When a complex of indium-site magnesium and an oxygen monovacancy in bixbyite In2O3 (charge +1, on the In site with 6 O at 2.13 to 2.23 Å, atom: O with 1 Mg at 2.10 Å and 3 In at 2.11 to 2.27 Å, 2.1 Å from the defect) is calculated with HSE06 ΔSCF on r2SCAN geometries (remark: such values missed their lab check), the O 1s core-level shift relative to the perfect crystal is 0.38 eV.
We ran HSE06 (partly with r2SCAN force constants) + T-matrix and Boltzmann transport on silicon-site beryllium in 3C-SiC (charge -2, no free-carrier scattering) (remark: the same calculation in r2SCAN missed its lab check on dopants that give free carriers; the defect's scattering is probably a little low; the change in the bonds probably reaches beyond the atoms calculated) and found that its lattice thermal conductivity (LTC) with 1 × 10^17 defects/cm^3 at T = 300 K is 541 W/(m·K), its κ_lat(300 K) at a defect concentration of 1×10¹⁸ cm⁻³ is 539 W/(m·K), its lattice heat conductivity for 1 × 10¹⁹ defects per cubic centimeter at 300 K is 520 W/(m·K), its κ_L at 300 K with 1 × 10²⁰ defects/cm³ is 412 W/(m·K) and its κ_lat(300 K) at a defect concentration of 1×10²¹ cm⁻³ is 218 W/(m·K).
When wurtzite GaN with Sc on 12.5% of the cation sites (stress-free, one quasi-random Ga42Sc6N48 cell, uniform polarization reversal through the layered hexagonal structure) is calculated with HSE06 on r2SCAN+rVV10 geometries (remark: not checked against measurements), the switching barrier E_b is 377.9 meV per formula unit.
When a surface O atom (bonded to H and 2 Zn, and to Mg of the adsorbate; 0.3 Å below the adsorbate-free surface's top heavy atom; one of 2 alike) beside intact adsorbed MgCp2 on OH-terminated amorphous InGaZnO4 (6.9 OH nm⁻²) (coverage 0.86 per nm²) is calculated with r2SCAN on r2SCAN+rVV10 geometries (remark: one small patch, and a learned potential made the glass; the surface is metastable, as it has a lower form; partly dissociated, with a bond stretched by over 18%; a bond of the surface opens), the O Bader charge (ground state) is -1.33 e, the Bader charge on O in the core-hole state, including the charge of the hole is -1.03 e and the max–min spread in initial-state O 1s chemical shifts among like atoms is 0.27 eV.
When the gas-phase allyl/hydride exchange Ni(C3H5)Cp + SiH2Cl2 → Ni(H)Cp + SiHCl2CH2CHCH2 is calculated with transition-state theory with Eckart tunneling on r2SCAN-D4//ωB97X-D3(BJ) (remark: not checked against measurements; needs a change of spin, so may be far slower), the log10(k_∞/cm³ molecule⁻¹ s⁻¹) at 100 °C on the triplet surface is -27.6, the log10(k_∞/cm³ molecule⁻¹ s⁻¹) at 200 °C on the triplet surface is -24.9, the log10(k_∞/cm³ molecule⁻¹ s⁻¹) at 300 °C on the triplet surface is -23.1 and the log10(k_∞/cm³ molecule⁻¹ s⁻¹) at 400 °C on the triplet surface is -21.9.
We ran transition-state theory on r2SCAN-D4//PBE0-D3(BJ) on the gas-phase reaction TiCp2Me2 + HF → TiCp2MeF + CH4 (remark: not checked against measurements; the barrier from the reactants' complex may be much higher) and found that its log10(k_obs/s⁻¹) under pseudo-first-order conditions, 100 Pa co-reactant, 200 °C is 1.0, its log10(k_obs/s⁻¹) under pseudo-first-order conditions, 100 Pa co-reactant, 300 °C is 1.3 and its log10(k_obs/s⁻¹) under pseudo-first-order conditions, 100 Pa co-reactant, 400 °C is 1.5.
We ran r2SCAN on an In atom (bonded to 5 O; 2.64 Å from the defect) at interstitial H (charge +1; as a hydroxyl; nearest metals Zn at 2.5 Å, Zn at 2.5 Å, Zn at 2.5 Å, In at 2.6 Å and In at 2.7 Å) in amorphous InGaZnO_x (In/Ga/Zn molar ratio 2/1/2) (remark: not checked against measurements; a learned potential made the glass; the structure isn't a minimum in HSE06; without the cell's charged background, about 0.2 eV higher per unit of positive charge; with the core hole its sign may differ) and found that its initial-state In 1s binding energy relative to the average for indium in the defect-free film is -0.42 eV and its initial-state contribution to the In 1s binding energy shift, referenced to the same atom with no defect present is -0.09 eV.
When cubic NiAl [Pm-3m] (in tension along [110], other stresses relaxed) is calculated with r2SCAN (remark: past the first instability in r2SCAN), the lowest phonon frequency at 10% tensile strain (small-supercell wavevectors, translational modes excluded, negative if imaginary) is -1.63 THz, the lowest phonon frequency at 12.5% tensile strain (small-supercell wavevectors, translational modes excluded, negative if imaginary) is -2.38 THz and the lowest phonon frequency at 20% tensile strain (small-supercell wavevectors, translational modes excluded, negative if imaginary) is -3.59 THz.
We ran PW6B95-D3(BJ)//ωB97X-D3(BJ) on the gas-phase ligand exchange Si(CH3)4 + BH3 → SiH(CH3)3 + BH2CH3 (remark: not checked against measurements) and found that its activation enthalpy ΔH‡ at 298 K for the singlet pathway from isolated reactants is 41.3 kJ/mol.
We ran optB88-vdW//PBE0-D3(BJ) on the gas-phase reaction Al(CH3CH(CH2)CH3)2(MeCp) → Al(CH3CH(CH2)CH3)2 + MeCp (remark: not checked against measurements) and found that its Δ_rH(298 K) is 305.6 kJ/mol.
We ran ωB97X-D3(BJ) on the pre-reactive complex in the gas-phase reaction of C6H5NH2 with Si(NH2)(OSiH3)3 to give NH3 and Si(OSiH3)3(NHC6H5) (singlet; second reactant: a molecular model of an amino group on oxide; surface modeled: silicon oxynitride) and found that its r_Si–N (bond formed during the reaction) is 3.35 Å and its Si-N Mayer bond order (bond formed by the reaction) is 0.02.
We ran HSE06 ΔSCF on r2SCAN+rVV10 geometries on a C atom (bonded to O and 2 C; one of 2 alike) of intact adsorbed acetylacetone (enol) on fluorinated m-HfO2(-111) at a coverage of 18.3 F atoms nm⁻² (coverage 0.76 per nm²) (remark: not checked against measurements; the surface is metastable, as it has a lower form; a bond of the surface opens) and found that its C 1s BE relative to C coordinated to O and 2 C in acetylacetone vapor (1.25, 1.43 and 1.50 Å from the adjacent heavy atoms) is 2.02 eV.
When the reaction O-Hf(NEtMe)3* + OH → O-Hf(NEtMe)2(NMeCHMe)* + H2O (hydrogen abstraction by a radical; following O-H* + Hf(NEtMe)4 → O-Hf(NEtMe)3* + HNEtMe; the grafted Hf is bonded to one O and one OH of the surface) on alpha-cristobalite SiO2 (101) surface, single silanol coverage 4.9 /nm² (1.63 nm² cell) is calculated with ωB97M-V//r2SCAN+rVV10 (remark: not checked against measurements), the reaction energy ΔE, separated reactants → separated products is -1.21 eV.
When the gas-phase reaction Zr(MeCp)I3 → Zr(MeCp)I2 + I is calculated with a collision-limit estimate on ωB97M-V//PBE0-D3(BJ) (remark: not checked against measurements), the log10 k_∞ (s⁻¹), upper bound, 200 °C is -15.2, the log10 k_∞ (s⁻¹), upper bound, 300 °C is -9.5 and the log10 k_∞ (s⁻¹), upper bound, 400 °C is -5.5.
We ran r2SCAN on Ta-doped β-Ga2O3 (C2/m, 4.17% of Ga sites substituted, 1.6×10²¹ cm⁻³) (periodic array of neutral dopants, site beside 6 O, at the undoped r2SCAN lattice, no spin-orbit coupling) (remark: the same calculation in HSE06 missed its lab check) and found that its Fermi level position above the VBM is 4.391 eV, its upward shift of the absorption onset energy is 1.438 eV, its m*_opt (electrons) is 0.503 m0 and its Drude plasma frequency is 2.09 eV.
We ran HSE06 + Boltzmann transport with a constant relaxation time on orthorhombic LaMgRh [Pnma] (r2SCAN structure, axes b < a < c) (remark: the same calculation in r2SCAN missed its lab check on Hall coefficients for a constant mean free path; so anisotropic that a polycrystal's value can lie far from the mean) and found that its normal Hall coefficient at 295 K (low field along a, negative for n-type conduction) is -3.06 ×10⁻¹⁰ m³/C, its ordinary low-field Hall coefficient R_H for B ∥ b at 295 K (negative for electrons) is -3.10 ×10⁻¹⁰ m³/C, its 295 K low-field ordinary Hall coefficient (B along c, electrons negative, holes positive) is 2.93 ×10⁻¹⁰ m³/C and its orientationally averaged weak-field ordinary Hall coefficient at 295 K is -1.08 ×10⁻¹⁰ m³/C.
When wurtzite AlN doped with 16.7% B on the cation sites ((0001) film at +3% biaxial strain, one quasi-random Al40B8N48 cell) is calculated with LDA (remark: not checked against measurements), the ε_⊥^S (static, E ⊥ c) is 10.02 and the low-frequency dielectric constant for E ∥ c, clamped cell is 10.94.
We ran r2SCAN+rVV10 on HfCl4 adsorbed on a full inhibitor layer of benzotriazole (bound by benzotriazole → C6H4N3* + ½ H2; 4.7 per nm²), less one molecule per cell, on clean (111) facet of Cu (1.48 nm² cell) (remark: not checked against measurements; the inhibitors move aside, over an unknown barrier) and found that its molecular adsorption energy (negative if bound) is -1.59 eV.
When rutile TiO2 with 2 Ti replaced by Ga and 1 by W in a supercell of 8 formula units (lowest arrangement found, stress-free, space group C2) is calculated with r2SCAN+rVV10 (remark: not checked against measurements), the W effective coordination number is 5.9, the max. W displacement from ideal site is 0.10 Å, the mean bond distance around Ga is 1.979 Å, the minimum Ga bond distance d_min is 1.958 Å, the Ga effective coordination number is 6 and the max. Ga displacement from ideal site is 0.02 Å.
When an ordered monolayer of the thiol C12H26S (R-SH → RS* + ½ H2, R = dodecyl) on pristine TiN(100) (3.2 molecules per nm², 2 per cell) is calculated with optB88-vdW on rev-vdW-DF2 geometries (remark: not checked against measurements), the average reaction energy per adsorbate (uncoated surface and gas as reference, negative = favourable) is -2.56 eV.
We ran DD-RSH-CAM on a substitutional fluorine impurity in diamond-cubic Ge (remark: this charge state isn't settled) and found that its closest fluorine–germanium distance, charge state -3 is 1.80 Å and its magnitude of the F displacement from its lattice site for defect charge -3 is 1.42 Å.
We ran ωB97M-V//ωB97X-D3(BJ) on the gas-phase dissociative electron attachment e⁻ + MoCpH(CO) → MoCp(CO) + H⁻ (remark: not checked against measurements; a ground state's spin is unsure) and found that its thermochemical threshold E_th(0 K) is 1.99 eV.
When the gas-phase electron-impact dissociative ionization ZrH2 + e⁻ → H⁺ + ZrH + 2e⁻ is calculated with ωB97M-V//ωB97X-D3(BJ) (remark: not checked against measurements; a ground state's spin is unsure), the thermochemical threshold E_th(0 K) is 16.51 eV.
When gaseous Si(OtBu)3 (name: tris(tert-butoxo)silicon) is calculated with binary-encounter-Bethe (BEB) theory on Hartree-Fock orbitals with an ωB97M-V threshold (remark: not checked against measurements), the maximum total EI cross section is 37.7 Å² and the electron energy at the ionization cross section maximum is 80 eV.
We ran PBE0-D3(BJ) on the gas-phase reaction BBr3(PMe3) → BBr3 + PMe3 (remark: this method missed its lab check) and found that its bond dissociation energy at 298 K (as an enthalpy) is 161.3 kJ/mol and its reaction entropy at a temperature of 298 K and a pressure of 1 bar is 170 J/(mol K).
When CCHC(C)O adsorbed on the Ru(10-15) surface is calculated with RPBE//rev-vdW-DF2 (remark: the same calculation in rev-vdW-DF2 missed its lab check), the formation energy E_f with respect to gaseous CH4, H2O and H2 is 5.57 eV.
When layered hexagonal GaN co-doped with 4.17 cat% Ca and 4.17 cat% Si, held flat (stress-free, one quasi-random Ga44Ca2Si2N48 cell) is calculated with LDA (remark: not checked against measurements), the energy referenced to the wurtzite polymorph is 459.5 meV per formula unit.
We ran r2SCAN+rVV10 on Ir adatom on a free-standing h-BN monolayer with a 21.8° 5-7 grain boundary with B-B bonds (where it lands from above) and found that its Bader partial charge of iridium is -0.73 e, its Hirshfeld spin population of Ir, N↑ − N↓ is 0.94 μ_B, its total magnetisation is 1 μ_B and its nearest-neighbor Ir–B distance is 1.97 Å.
When MgNiGe [Pnma] ((001) top surface, current in that plane and perpendicular to [010], single crystal with fully diffuse surfaces) is calculated with r2SCAN + a Boltzmann size-effect model (remark: not checked against measurements; its bulk resistivity comes from a calculation that missed its lab check), the ρ_film (5 nm, 295 K) is 47.4 μΩ-cm, the ρ_film (10 nm, 295 K) is 40.2 μΩ-cm and the ρ_film (20 nm, 295 K) is 35.8 μΩ-cm.
When an I atom (in HISi; bonded to Si, and to Ir of the surface) of reacted SiH2I2 (split into HISi (on Ir and O), OH (with O from the slab, with no bond to the surface) and I (on Ir)) on Ir(111), with a quarter layer of O in fcc hollows (2×2) (coverage 0.98 per nm²) is calculated with RPBE ΔSCF on r2SCAN+rVV10 geometries (remark: its lab check passed, but had no case like this; other products may be lower), the I 3d5/2 BE (vs. E_F, one-point calibration to experiment) is 619.45 eV.
When N occupying the oxygen site in amorphous 1:2:1 In-Ga-Zn oxide (at an O site originally bonded to Ga at 1.85 Å, Zn at 1.94 Å, In at 2.27 Å) is calculated with HSE06 (remark: a learned potential made the glass; not checked against measurements, and a related check on crystals missed; a single hole may be bound too weakly; one site in one model), the U_eff is 0.95 eV.
We ran optB88-vdW//rev-vdW-DF2 on chain-C6 adsorbed on Si-terminated IrSi(011) (axes b < a < c) (chain-C6: a chain of bare carbon atoms) (remark: the same calculation in rev-vdW-DF2 missed its lab check) and found that its ΔE_form (ref. CH4(g) and H2(g)) is 11.78 eV.